Simulation summary

At the harmonic transition-state theory on rev-vdW-DF2 level, Si3H8* → SiH3SiH2SiH2* + H* on NiSi(111) (Ni/Si-terminated) with 0.6 nm⁻² of preadsorbed 1,4-diisopropyl-1,4-diazabutadiene (1.54 nm² cell, iPr-dad: 1,4-diisopropyl-1,4-diazabutadiene) (remark: this method missed its lab check on clean surfaces' barriers; getting through the layer probably has a higher barrier; no saddle, as the path falls straight to the products) shows a log10 of the reverse rate constant in s⁻¹ at 300 °C, per site at unit coverages of 3.1 and a log10 of the unblocked reaction probability per gas-surface encounter at 300 °C (no blocking by the layer) of 0.0.
According to harmonic transition-state theory on RPBE//rev-vdW-DF2, the reaction HCOOH* → HCOO* + H* on Ru(0001) precovered with 2.9 tmm per nm² (1.02 nm² cell, tmm: trimethylenemethane) (remark: the barrier may be too high, as the path starts above the reactants' lowest state) has a log10 of the reverse rate constant in s⁻¹ at 300 °C, per site at unit coverages of 3.8.
According to harmonic transition-state theory on rev-vdW-DF2, the reaction Al(CH3)2Cl* + RuCl4* → Al(CH3)2Cl2* + RuCl3* on Al/Ru-terminated RuAl(110) (remark: this method missed its lab check on barriers; a bond is so stretched that an adsorbate may be little more than its pieces; close to its periodic image, so may depend on the cell's size; only an estimate, as no saddle converged; further bonds break past the saddle) has a log10 of the reverse rate constant in s⁻¹ at 300 °C, per site at unit coverages of 4.5.
At the harmonic transition-state theory on optB88-vdW//rev-vdW-DF2 level, SiH2Cl2* dissociation to SiHCl2* + H* on the (10-12) face of Si-terminated NbSi2 carrying 3.9 N(CH3)2 per nm² (periodic surface cell of 1.53 square nanometres) (remark: the same calculation in rev-vdW-DF2 missed its lab check on clean surfaces' barriers; the surface itself rearranges; the layer rearranges into a higher form than its reference, and a lower one may exist; getting through the layer probably has a higher barrier) shows a log10 of the reverse rate constant in s⁻¹ at 300 °C, per site at unit coverages of 10.1 and a log10 of the unblocked reaction probability per gas-surface encounter at 300 °C (no blocking by the layer) of -2.8.
At the harmonic transition-state theory on RPBE//rev-vdW-DF2 level, the reaction Rh(chd)* → Rh(cyclo[CH2CHCHCHCHCH])* + H* on Rh(211) (chd: 1,3-cyclohexadiene) (remark: an adsorbate's ring lies on the surface, and has nearly left its metal) shows a log10 of the reverse rate constant in s⁻¹ at 300 °C, per site at unit coverages of 6.8.
At the harmonic transition-state theory on optB88-vdW//rev-vdW-DF2 level, the reaction Mo(cyclo[CCHCHCHCH])(Cp)* → Mo(Cp)* + cyclo[CCHCHCHCH]* on Mo/Si-terminated tetragonal MoSi2(110) (remark: the same calculation in rev-vdW-DF2 missed its lab check on barriers; the saddle has no imaginary mode on a rigid slab) shows a log10 of the reverse rate constant in s⁻¹ at 300 °C, per site at unit coverages of 8.2.
According to harmonic transition-state theory on rev-vdW-DF2, the reaction Al(CH3)3* → Al(CH3)2* + CH3* on Al/Ni-terminated NiAl(110) precovered with 3.0 (EtCp) per nm² (1.64 nm² cell) (remark: this method missed its lab check on clean surfaces' barriers; the saddle has no imaginary mode on a rigid slab; the layer rearranges into a higher form than its reference, and a lower one may exist) has a log10 of the reverse rate constant in s⁻¹ at 300 °C, per site at unit coverages of 10.6.
At the harmonic transition-state theory on optB88-vdW//rev-vdW-DF2 level, the reaction IrCp(CO)* → Ir(CO)* + (Cp)* on Ir(211) (remark: the same calculation in rev-vdW-DF2 missed its lab check on barriers; the barrier may be far too high, as the top wasn't joined to the reactant; no saddle, as the path falls straight to the products) shows a log10 of the reverse rate constant in s⁻¹ at 300 °C, per site at unit coverages of 5.7.
According to harmonic transition-state theory on r2SCAN+rVV10//rev-vdW-DF2, the reaction MoCp2Cl2* + Zn* → MoCp2Cl* + ZnCl* on Mo(110) (remark: the same calculation in rev-vdW-DF2 missed its lab check on barriers; an adsorbate's ring lies on the surface, and has nearly left its metal; the barrier may be far too high, as the path may not begin at the reactant's lowest pose; DFT didn't follow the whole path) has a log10 of the reverse rate constant in s⁻¹ at 300 °C, per site at unit coverages of -28.0.
At the harmonic transition-state theory on rev-vdW-DF2 level, the reaction Al(N(CH3)2)3Cl* → Al(N(CH3)2)3* + Cl* on Al/Cu-terminated θ-CuAl2(101) (remark: this method missed its lab check on barriers) shows a log10 of the reverse rate constant in s⁻¹ at 300 °C, per site at unit coverages of 4.5.